Crystal; Symmetry; Case; Method; Remark; Result
monoclinic MoVSe₄; Pm; free-standing 2D crystal, 2 monolayers; rev-vdW-DF2; -; E_vac − EF 5.65 eV
hexagonal TaW₃S₂Se₆; P6̄m2; -; GFN1-xTB (tight binding); -; electronic DOS in a window of about ±0.4 eV centered on the Fermi energy 0.263 states/eV per atom
beta-strontium cyanamide (101̄0); -; thickness t = 5.7 Å; hybrid DFT (HSE06); -; calculated band gap 1.67 eV
tetragonal LaCoIrGe₂ (100); I4̄m2; thickness t = 4.1 Å; r2SCAN+rVV10; -; E_vac − EF 4.03 eV
MgTaRuIr; F-43m; neutral Ta-on-Ru antisite, 32-atom cell; rVV10; doubtful: the moment doesn't fit the electron count, so bands are partly filled on this k-mesh; "net μ_spin per cell 1.47 μ_B; largest atomic spin magnetic moment 0.574 μ_B"
monoclinic Ag₃Al; C2/c; neutral Al-on-Ag antisite (AlAg) (next to 9 Ag and 3 Al), 32-site supercell; r2SCAN+D4; -; electronic DOS in a window of about ±0.4 eV centered on the Fermi energy 0.255 states/eV per atom
rhombohedral CdAt₂; R3̄m; free-standing 2D crystal, 1-layer-thick film; HSE06+D3; -; ionization potential 6.37 eV
trigonal In₃Sb₂ (101̄0); P3̄m1; thickness t = 4.2 Å; PET-OMat-S (machine-learned potential); -; surface formation energy 0.45 J/m²
monoclinic Ga₈Al₃ (100); C2/m; thickness t = 8.5 Å; PET-OMAD-S (machine-learned potential); doubtful: the cells may differ in a second way, such as a distortion that only some of them made, so their differences needn't come from the stated change; surface formation energy 0.60 J/m²
monoclinic BiGaSe₃ (010); P2₁/m; thickness t = 3.9 Å; DFT (PBEsol); -; "average nearest-neighbor distance 2.452 Å; film thickness measured between the outermost atomic centers 3.250 Å; minimum atomic pair distance r_min 2.337 Å"
NbSe2ICl; P-1; neutral Cl vacancy, 30-atom cell; HSEsol; -; "calculated maximum bandgap in the neighbourhood of the Fermi energy 1.195 eV; calculated occupied-unoccupied gap 1.195 eV; net μ_spin per cell 1 μ_B; largest atomic spin magnetic moment 0.791 μ_B"
CsAuI4O12; C2; neutral I vacancy (site 1 of 2), 36-atom cell, from the pure elements; DFT (PBEsol); -; formation energy 3.74 eV
K5AuP2; R-3m; (11-20) surface, 5.6 Å film; DFT (r2SCAN); -; E_vac − EF 1.66 eV
YRu2BP; Cmcm; -; DFT-LDA; -; electronic DOS in a window of about ±0.4 eV centered on the Fermi energy 0.548 states/eV per atom
triclinic Na₂Li₂SnO₄; P1̄; -; DFT (PBEsol); doubtful: it relaxed to a cell whose proportions differ from the given one's by over 8%; median optical transition energy E_med 8.080 eV
ZnInSn; F-43m; (110) surface, 18.6 Å film; DFT (r2SCAN); -; "average nearest-neighbor distance 2.843 Å; film thickness measured between the outermost atomic centers 16.64 Å; minimum atomic pair distance r_min 2.795 Å"
beta-arsenic telluride; R3̄m; Ta on the As site (TaAs), 1/14 substitution; DFT-LDA; doubtful: the moment doesn't fit the electron count, so bands are partly filled on this k-mesh; "net μ_spin per cell 0.603 μ_B; largest atomic spin magnetic moment 0.186 μ_B"
Mg2Cd2S3Se; Pmmm; -; DFT (PBEsol); -; bulk modulus K 79 GPa
cubic Ti₄Co₇Ge₆; Im3̄m; Ni on the Ti site (NiTi), Ni doping level: 25%; DFT (r2SCAN); -; "cell parameter a 7.543 Å; mean dopant-site bond length (CN = 12) 2.637 Å; change in average atomic volume -1.927 %"
monoclinic GaAl₂P₂Sb (010); Cm; thickness t = 4.0 Å; r2SCAN+SOC; -; surface formation energy 0.62 J/m²
Ba2CuWO6; I4/mmm; neutral O vacancy (5-fold site), 30-atom cell; optPBE-vdW; doubtful: the moment doesn't fit the electron count, so bands are partly filled on this k-mesh; "calculated maximum bandgap in the neighbourhood of the Fermi energy 0.221 eV; calculated occupied-unoccupied gap 0.000 eV"
tetragonal Cu₃SbSe₄; I4̄2m; -; DFT (PBEsol); -; electronic DOS in a window of about ±0.4 eV centered on the Fermi energy 0.390 states/eV per atom
Ga5AlP4As2; Cm; -; DFT-LDA; -; average electron effective mass 0.11 m_e
SrCaMg5Ag; Pm; -; hybrid DFT (HSE06); -; calculated band gap 0.00 eV